Simulation summary

1. hexagonal Pt2LaB in P6222, neutral Pt vacancy, in the platinum-rich limit: r²SCAN ΔE_f 2.41 eV
2. Co2TiGa in Fm-3m, (110) surface, ending in Co2TiGa over Co2TiGa: r²SCAN mean in-plane tensile surface stress 2.2 N/m
3. tetragonal Ga2GeSe in I-42d, N at the Se position: HSE trap level E_t − E_v (0/−) 0.03 eV, trap depth E_c − E_t (0/−) 1.17 eV
4. rutile SnO2 in P42/mnm, C at the O position: r²SCAN (remark: C_O(+4) may not be converged; the host may rearrange around C_O(+4)) metastable trap level E_t − E_v (5+/4+) 0.00 eV, metastable trap level E_t − E_v (4+/3+) 1.01 eV
5. triclinic Bi4O7 in P-1: r²SCAN ΔH_f -1.20 eV atom⁻¹
6. tetragonal HgMgTe2 in I-42d, excess electron self-trapped as a small polaron: r2SCAN+rVV10 (remark: no self-trapped carrier was found) energy gain of the trapped state over the delocalized state 0.00 eV
7. Ag2CuFeF7 in C2/c, (11-1) surface, ending in 2 F over Ag2Fe (out of Ag3Fe) and F, from the bulk band edges: r2SCAN+U electron affinity χ 5.09 eV
8. Eu2Co(SO4)2(TeO3)2 in P-1: r²SCAN saturation magnetization 0.52 T, P(E_F) 100 %
9. monoclinic CdCu2SiTeSe3(11-1) in Cm, outermost layer a half-occupied layer of Cd, subsurface Se, from the bulk band edges: HSE E_vac − E_VBM 5.53 eV
10. rhombohedral NbTaC2(0001) in R-3m, outermost layer a half-occupied layer of Nb, subsurface C: r²SCAN mean in-plane tensile surface stress 0.4 N/m
11. monoclinic CaGeSiO5 in C2/c, Si vacancy, at the allowed chemical potentials that minimize its formation energy: r2SCAN with HSE06 band edges formation energy ΔE_f with the Fermi level at the center of the bandgap 5.28 eV
12. Pt4B3 in C2/c, (110) surface, ending in B over Pt and Pt: r²SCAN mean in-plane tensile surface stress 2.7 N/m
13. defect chalcopyrite Ga2ZnS4, Li at the Zn position: r2SCAN with HSE06 band edges (remark: further charges may be stable) number of unpaired electrons in the 0 charge state 1, number of unpaired electrons in the -1 charge state 0.00
14. low-temperature GeS2 in Fdd2, Cl at the S position, 16b position, fractional coordinates 0.09, 0.27, 0.41, optimal growth conditions for forming the defect: r2SCAN+rVV10 with HSE06 band edges formation energy at the VBM for charge state +1 -0.83 eV, formation energy at the VBM for charge state 0 1.03 eV, formation energy at the VBM for charge state -1 3.28 eV
15. GaNiAg2F7 weberite(110), outermost layer a half-occupied layer of F, subsurface F and F, from the bulk band edges: HSE electron affinity χ 4.43 eV
16. AlN, Ca–vacancy complex (Ca_{Al}–V_{N}): HSE (remark: at or just beyond a band edge in HSE06) trap level E_t − E_v (2−/3−) 5.94 eV, trap depth E_c − E_t (2−/3−) -0.34 eV